Computed values

We ran mBJ on Pb₂HfSnO₆ in I4/m, no. 87 and found that its hole mass (harmonic mean over directions) is 1.028 m_e. When Cd₅Pb₃Te₈ in Cm, no. 8 (lattice parameters set to Cd₅Hg₃Te₈ values) is calculated with PBE+D3(BJ), the hole mass (harmonic mean over directions) is 0.470 m_e. When RbAlPBr in Cc is calculated with PBE+D3(BJ) (remark: doubtful), the hole mass (harmonic mean over directions) is 2.055 m_e. We ran r²SCAN on KTaS3 in R3m and found that its hole mass (harmonic mean over directions) is 0.674 m_e.